Simulation summary

Formula & Symmetry & Theory & Remark & Alloy formation enthalpy from the F-43m parent compounds InSb and GaSb [meV/atom] \\
\hline
CuAu-ordered In0.5Ga0.5Sb & - & PBE+D3(BJ) & doubtful: it includes the strain energy of another functional's geometry & 15.15 \\
In3GaSb4 & P-43m & DFT-PBE & - & 10.33 \\
InGa3Sb4 & P-43m & PBE+D3(BJ) & doubtful: it includes the strain energy of another functional's geometry & 12.96 \\